DFT results

HSE06 + Boltzmann transport with a constant relaxation time gives NiRhAs (P4/nmm) (r2SCAN structure) (remark: the same calculation in r2SCAN missed its lab check on Hall coefficients for a constant mean free path) an ordinary weak-field Hall coefficient at 295 K (negative if electron-like) (field along a) of -2.03 ×10⁻¹⁰ m³/C, an ordinary weak-field Hall coefficient at 295 K (negative if electron-like) (field along c) of 3.54 ×10⁻¹⁰ m³/C and an ordinary weak-field Hall coefficient at 295 K (negative if electron-like) (averaged over directions) of -0.174 ×10⁻¹⁰ m³/C.
r2SCAN+rVV10 predicts that tetrakis(dimethylamido)hafnium adsorbed on a full inhibitor layer of butyl(dimethylamino)dimethylsilane (bound by SiMe2(nBu)(NMe2) → SiC8H20N* + ½ H2; 2.0 per nm²) on pristine W(110) (slab cell with a surface area of 1.48 nm²) has a shortest distance from the molecule's H to an inhibitor's H of 2.10 Å, a height of the precursor's Hf above the undisturbed layer's top heavy atom of 0.0 Å and a net Bader charge of the adsorbed molecule of 0.01 e.
rev-vdW-DF2//r2SCAN+rVV10 gives the reaction C-H* + RuO4 → C-(RuO4·H)* at a full inhibitor layer of octylphosphonic acid (bound by OctPO3H2 + OH* → PC8H18O3* + H2O; 0.7 per nm²) on methylated amorphous SiO2 with 2.8 Si-CH3/nm² and 1.4 OH/nm² (model of SiOCH) (slab cell with a surface area of 1.45 nm²) (remark: not checked against measurements; one patch of a glass that a learned potential made; the slab may have a lower form) a reaction energy (from the separated reactants to the adsorbed products) of -0.72 eV.
r2SCAN+rVV10 gives a freestanding (100)-oriented film of θ-phase Al2O3 (C2/m, 4 cation layers thick) (clean slab, indexed to a 11.8 × 2.9 × 5.6 Å bulk cell) (remark: not checked against measurements) an effective coordination number in cation layer 1 (counted from the surface, mean of both faces) of 4.5 and an effective coordination number in cation layer 2 (counted from the surface, mean of both faces) of 4.9.
rev-vdW-DF2 gives CH3N adsorbed on Ru(0001) (remark: this method missed its lab check) a formation energy (against CH4(g), NH3(g) and H2(g)) of -0.16 eV.
CCSD(T)//ωB97X-D3(BJ) gives the splitting of a free TeO2F2 molecule into neutral TeO2F and F fragments (remark: not checked against measurements) a bond dissociation energy at 0 K of 3.70 eV.
ωB97M-V//ωB97X-D3(BJ) gives the breakup of free SnH(NH2)3⁺ into the NH2⁺ fragment ion and its neutral partner SnH(NH2)2 (remark: not checked against measurements) a dissociation energy at 0 K of 5.82 eV.
ωB97M-V//ωB97X-D3(BJ) predicts that the gas-phase ion-pair formation e⁻ + SiH2=NH → SiH2N⁺ (rearranged) + H⁻ + e⁻ (parent molecule: silanimine) (remark: not checked against measurements) has a thermochemical threshold energy at 0 K of 10.94 eV.
r2SCAN predicts that an O atom (bonded to 1 In, 1 Ga and 2 Zn at 1.90 to 2.15 Å) in a-InGaZnO4 (low density, 5.24 g/cc) (pristine structure from quench run 3) (remark: such values missed their lab check; a learned potential made the glass) has a quadrupole coupling C_Q of ¹⁷O of 1.56 MHz and a field-gradient asymmetry η of 0.78.
HSE06 gives Sn on Mo's site in free-standing monolayer 2H-MoTe2 (remark: such sites, shapes and spins missed their lab check) a distance from the Sn atom to its nearest neighbour, Te (charge +1) of 2.89 Å, a Bader charge of the Sn atom (charge +1) of 0.91 e, a distance from the Sn atom to its nearest neighbour, Te (charge 0) of 2.87 Å, a Bader charge of the Sn atom (charge 0) of 0.92 e, a distance from the Sn atom to its nearest neighbour, Te (charge -1) of 2.85 Å and a Bader charge of the Sn atom (charge -1) of 0.93 e.
B2GP-PLYP-D3(BJ)//ωB97X-D3(BJ) predicts that the gas-phase ion-pair formation e⁻ + ZrCl3(NC4H8) → ZrCl2(NC4H8)⁺ + Cl⁻ + e⁻ (ligand: pyrrolidino) (remark: not checked against measurements) has a thermochemical threshold energy at 0 K of 8.17 eV.
PBE0-D3(BJ) gives gaseous LaCl3(NH2Me) a dipole moment of 3.09 D, a HOMO energy of -8.43 eV, a calculated HOMO-LUMO gap of 7.15 eV, a zero-point energy of 182.8 kJ/mol, a standard entropy at 298 K of 447 J/(mol K) and a harmonic wavenumber of the strongest infrared band of 305 cm-1.